When Mg3Ni2RhIn3 (space group P-62m) is calculated with r2SCAN, the Ni quadrupolar coupling constant CQ (absolute value) is 6.01 MHz, the max. NQR freq. (Ni) is 3.00 MHz, the electric field gradient (EFG) Vzz at rhodium nuclei is 2.91 ×10²¹ V/m², the EFG asymmetry parameter η at the Rh site is 0.00, the electric field gradient (EFG) Vzz at indium nuclei is 5.99 ×10²¹ V/m² and the EFG asymmetry parameter η at the In site is 0.22.
When SrAc2H4S2 (space group I4/mmm) is calculated with r2SCAN, the S quadrupolar coupling constant CQ (absolute value) is 1.02 MHz and the max. NQR freq. (S) is 0.510 MHz.
When Ca2Zn3InAl4 (space group P-4m2) is calculated with r2SCAN, the In quadrupolar coupling constant CQ (absolute value) is 129 MHz and the max. NQR freq. (In) is 21.5 MHz.
When HfZr2Zn (space group P4/mmm) is calculated with r2SCAN, the Zr quadrupolar coupling constant CQ (absolute value) is 1.65 MHz, the max. NQR freq. (Zr) is 0.496 MHz, the electric field gradient (EFG) Vzz at zinc nuclei is -1.84 ×10²¹ V/m², the EFG asymmetry parameter η at the Zn site is 0.00, the Zn quadrupolar coupling constant CQ (absolute value) is 5.43 MHz and the max. NQR freq. (Zn) is 1.63 MHz.
When ZrNb2Sb (space group Cmcm) is calculated with r2SCAN, the Sb quadrupolar coupling constant CQ (absolute value) is 17.3 MHz and the max. NQR freq. (Sb) is 4.66 MHz.
When Hf4Rh7Ge6 (space group Im-3m) is calculated with r2SCAN, the Ge quadrupolar coupling constant CQ (absolute value) is 11.3 MHz and the max. NQR freq. (Ge) is 1.89 MHz.
We ran r2SCAN on ScCuAu4Zn2 (space group R-3m) and found that its Cu quadrupolar coupling constant CQ (absolute value) is 2.78 MHz, its max. NQR freq. (Cu) is 1.39 MHz, its electric field gradient (EFG) Vzz at zinc nuclei is 1.27 ×10²¹ V/m², its EFG asymmetry parameter η at the Zn site is 0.00, its Zn quadrupolar coupling constant CQ (absolute value) is 3.75 MHz and its max. NQR freq. (Zn) is 1.12 MHz.
When Mn2Fe2NiIrGa2 (space group P-4m2) is calculated with r2SCAN, the Ni quadrupolar coupling constant CQ (absolute value) is 7.23 MHz, the max. NQR freq. (Ni) is 3.77 MHz, the electric field gradient (EFG) Vzz at gallium nuclei is -2.64 ×10²¹ V/m², the EFG asymmetry parameter η at the Ga site is 0.90, the Ga quadrupolar coupling constant CQ (absolute value) is 10.9 MHz and the max. NQR freq. (Ga) is 6.15 MHz.
When Sr2EuNbO6 (space group P21/c) is calculated with r2SCAN, the Nb quadrupolar coupling constant CQ (absolute value) is 13.8 MHz and the max. NQR freq. (Nb) is 2.14 MHz.
When V2Zn (space group Fmmm) is calculated with r2SCAN, the Zn quadrupolar coupling constant CQ (absolute value) is 15.5 MHz and the max. NQR freq. (Zn) is 4.27 MHz.
When MoMn3N (space group Pm-3m) is calculated with r2SCAN, the Mn quadrupolar coupling constant CQ (absolute value) is 25.0 MHz, the max. NQR freq. (Mn) is 7.50 MHz, the electric field gradient (EFG) Vzz at nitrogen nuclei is -0.40 ×10²¹ V/m², the EFG asymmetry parameter η at the N site is 0.00, the N quadrupolar coupling constant CQ (absolute value) is 0.198 MHz and the max. NQR freq. (N) is 0.149 MHz.
We ran r2SCAN on Sc3Al2B2 (space group Cmmm) and found that its B quadrupolar coupling constant CQ (absolute value) is 0.574 MHz and its max. NQR freq. (B) is 0.289 MHz.
We ran r2SCAN on GaZrF5 (space group P21/c) and found that its Zr quadrupolar coupling constant CQ (absolute value) is 18.7 MHz and its max. NQR freq. (Zr) is 5.20 MHz.
When KNaSnS3 (space group Cmcm) is calculated with r2SCAN+rVV10, the Na quadrupolar coupling constant CQ (absolute value) is 1.94 MHz, the max. NQR freq. (Na) is 0.997 MHz, the electric field gradient (EFG) Vzz at tin nuclei is -19.6 ×10²¹ V/m² and the EFG asymmetry parameter η at the Sn site is 0.42.
When MgHfNb2N4 (space group P2/m) is calculated with r2SCAN, the Hf quadrupolar coupling constant CQ (absolute value) is 287 MHz and the max. NQR freq. (Hf) is 58.7 MHz.
We ran r2SCAN+rVV10 on MgGa2Cl8 (space group C2/c) and found that its Ga quadrupolar coupling constant CQ (absolute value) is 20.8 MHz and its max. NQR freq. (Ga) is 10.8 MHz.